{"compound": "LiCdInTe2Se", "space_group": "P1", "method": "HSE", "volume per atom [Å³/atom]": 31.5}
{"compound": "monoclinic Zr4CO", "space_group": "P2/m, no. 10", "method": "GGA-PBEsol", "volume per atom [Å³/atom]": 16.2}